Simulation summary

Compound & Space group & Functional & Result \\
\hline
Ba6In2NF & Fm-3m & r2SCAN+rVV10 & F-site Vzz 0.00 ×10²¹ V/m² \\
LaRu2CP & Cmcm & r2SCAN & La-site Vzz -5.02 ×10²¹ V/m²; La-site field-gradient asymmetry parameter 0.60; magnitude of e²qQ/h at the La site 25.0 MHz; highest-frequency La NQR line 5.16 MHz; Ru-site Vzz 4.44 ×10²¹ V/m²; Ru-site field-gradient asymmetry parameter 0.80 \\
Ac2GaAlO6 & Fm-3m & r2SCAN & Ga-site Vzz 0.00 ×10²¹ V/m²; Al-site Vzz 0.00 ×10²¹ V/m²; Ac-site Vzz 0.00 ×10²¹ V/m²; O-site Vzz 4.62 ×10²¹ V/m²; O-site field-gradient asymmetry parameter 0.00; magnitude of e²qQ/h at the O site 2.86 MHz \\
Na2Cu(OH)4 & Pna21 & r2SCAN+U & Cu-site Vzz -10.8 ×10²¹ V/m²; Cu-site field-gradient asymmetry parameter 0.11; magnitude of e²qQ/h at the Cu site 57.3 MHz; highest-frequency Cu NQR line 28.7 MHz \\